Calculated properties

HSE06+D3(BJ) gives S-on-O substitution near the interface between an amorphous HfO2 overlayer and a MoS2 monolayer (1.2 Å into the amorphous HfO2 from interface 1, at a site bonded to 3 Hf) (remark: one site in one model; a metastable level; includes a wider rearrangement of the stack; this method missed its lab check) a (+1/0) charge transition level relative to the monolayer MoS2 CBM, measured downward of 1.45 eV, a (+1/0) charge transition level above the VBM of amorphous HfO2 of 1.50 eV and a trap depth below the conduction band of amorphous HfO2, +1/0 transition of 4.06 eV.